Simulation summary

Calculations on monoclinic Pd-Pt-Sn compound Pd2PtSn4 (C2/m) with AM05 (remark: doubtful: it includes the strain energy of another functional's geometry) yield an enthalpy of mixing ΔH_mix from the C2/m end members Pd3Sn4 and Pt3Sn4 of -20.43 meV atom⁻¹.